Computed values

* Tm2(CN2)3 (R-3c), (01-12) surface: r²SCAN+rVV10 surface energy 0.68 J/m²
* Ag8In7ZrTe8Se8(100) slab (C2): r²SCAN+rVV10 surface energy 0.40 J/m²
* Cu2VO3(AsO4) (Cm), (110) surface plane: r²SCAN+U+rVV10 (remark: may be polar) surface energy 0.71 J/m²
* ZnGeBiAs(01-12) slab (R3m): r²SCAN+rVV10 surface energy 0.25 J/m²
* Hg8Cd3TiTe12(101) slab (P1): r²SCAN+rVV10 surface energy 0.33 J/m²
* TaRuB(001) slab (Pmma): r2SCAN meta-GGA surface energy 3.17 J/m²
* MnGe2Se4(101) slab (P21/m): r²SCAN+rVV10 surface energy 0.30 J/m²
* Nb48Si15As(110) slab (P1): r2SCAN meta-GGA surface energy 2.17 J/m²
* Zr3Co(10-11) slab (P-3m1): r2SCAN meta-GGA surface energy 1.47 J/m²
* Zr3Ge2(100) slab (P4/mbm): r²SCAN+rVV10 surface energy 2.16 J/m²
* Mg15NbSi16O48(11-1) slab (Cm): r2SCAN meta-GGA (remark: perhaps lowered by a distortion) surface energy 0.92 J/m²
* SrZn2N2 (P-3m1), (20-21) surface: r2SCAN meta-GGA surface energy 0.84 J/m²
* Hf3Zr6N(100) slab (Cmc21): r2SCAN meta-GGA surface energy 1.80 J/m²
* Fe6Ga(10-17) slab (R-3m): r2SCAN meta-GGA surface energy 2.25 J/m²
* Ba24FeZr5O36(02-1) slab (P1): r2SCAN meta-GGA surface energy 0.70 J/m²
* Ba4VN4(110) slab (P-1): r2SCAN meta-GGA (remark: perhaps lowered by a distortion) surface energy 0.42 J/m²